Computed values

| compound | symmetry | system | method | remark | net μ_spin per cell [μ_B] |
|---|---|---|---|---|---|
| NaTl3Cu4Te2O12 | C2/m | Ag substituting for Cu, 1 in 8 | PBE0 | not the ground state; doubtful: the cells may be in different spin or electronic states, so their differences needn't come from the stated change | 6 |